Simulation summary

Task: estimate the HSE result for potassium lead beryllium bromide (K2PbBeBr6) (R3, rhombohedral).
Answer: calculated least direct gap 4.74 eV, calculated band gap with spin-orbit coupling 4.18 eV and calculated least direct gap with spin-orbit coupling 4.30 eV

Task: estimate the r²SCAN result for calcium copper gold silicide (Ca2CuAu4Si3) (P-4m2, tetragonal).
Answer: resistivity times mean free path along worst axis 25.5 ×10⁻¹⁶ Ω m²

Task: estimate the r2SCAN+U shifted to the HSE06 gap result for CoTa2O6 (cobalt tantalate) (P321, trigonal).
Answer: refractive index at 589 nm (across c) 2.29 and refractive index at 589 nm (along c) 2.38

Task: estimate the r²SCAN result for the La-Pd-Au-Al compound LaPdAuAl2 (P4/nmm, tetragonal).
Answer: quadrupole coupling size (Pd) 73.6 MHz and highest NQR line (Pd) 22.1 MHz